Q: What does r2SCAN+rVV10 give for a surface O atom (bonded to 2 Al, and to Mo of the adsorbate; level with the adsorbate-free surface's top heavy atom; one of 3 alike) beside the adsorbed product of the step O-H* + (O)2MoF4* → (O)3MoF3* + HF (earlier: MoF6 binds at O-H and loses F as HF, then the grafted group loses F as HF to another O-H) on hydroxylated α-Al2O3(0001), with 15.3 bridging OH per nm² (coverage 0.73 per nm²) (remark: the product may have lower forms)?
A: The smallest bonded O–Al distance is 1.88 Å, the largest bonded O–Al distance is 2.05 Å and the r(O_surf–Mo_ads) is 1.83 Å.